Computed values

Compound; Symmetry; Case; Theory; Result
LiZnTeCl; Pca21; -; r2SCAN+D4; magnetic moment 0.00 Bohr magnetons per atom
ordered W0.5Mo0.5F3; R-3, #148; -; r2SCAN+U; formation energy -2.65 eV atom⁻¹
RhCuGe; Pnma, #62; -; DFT-r2SCAN; average volume per atom 13.3 Å³ per atom
Cr2ThO6; C2/m, #12; -; DFT-r2SCAN; average volume per atom 12.0 Å³ per atom
CsRbCd2I6; P63/mmc; -; r2SCAN+rVV10; formation energy -1.10 eV atom⁻¹
Na2MgAlF7 weberite; -; -; DFT-r2SCAN; magnetic moment 0.00 Bohr magnetons per atom
CaSi5P5F2; P-3m1, #164; -; r2SCAN+rVV10; theoretical Eg^dir 1.78 eV
Cs2MgSn; Cmcm, #63; non-spin-polarized; DFT-r2SCAN; formation energy -0.25 eV atom⁻¹